First-principles data

compound; system; theory; remark; intrinsic activation energy (adsorbed state to transition state) [eV]; energy of the activated complex with the isolated reactants taken as zero [eV]; reverse activation energy (largest rise from a minimum to a saddle point) [eV]; overall Ea (max. rise from any state to a later state, incl. desorption) [eV]
OH-terminated α-cristobalite SiO2(101) with 4.9 OH nm⁻² as single silanols; reaction O-H* + ScCp3 → O-Sc(C5H5)2* + CpH (first ligand exchange), A_cell = 1.63 nm²; rev-vdW-DF2//r2SCAN+rVV10; r2SCAN+rVV10 missed its lab check on barriers; 0.27; -0.80; 0.74; 0.51